First-principles data

r²SCAN run on monteponite (cadmium(II) oxide), (311) surface, half a plane of O termination above Cd finished: outer atoms move out from slab middle (O) = -0.14 Å
r²SCAN run on ScNi2Ga (space group Fm-3m), (110) surface, ending in ScNi2Ga over ScNi2Ga finished: outer atoms move out from slab middle (Sc) = 0.15 Å, outer atoms move out from slab middle (Ni) = -0.16 Å, outer atoms move out from slab middle (Ga) = -0.02 Å
r²SCAN run on Sr8Mn2FeN8 (space group C2/m), (010) surface, ending in Sr8Mn2FeN8 over Sr8Mn2FeN8 finished: outer atoms move out from slab middle (N) = -0.10 Å, outer atoms move out from slab middle (Mn) = -0.13 Å, outer atoms move out from slab middle (Fe) = -0.07 Å
r²SCAN run on ScIr2Ga (space group P4/mmm), (001) surface, ending in half a plane of ScGa over 2 Ir finished: outer atoms move out from slab middle (Sc) = -0.13 Å, outer atoms move out from slab middle (Ga) = -0.52 Å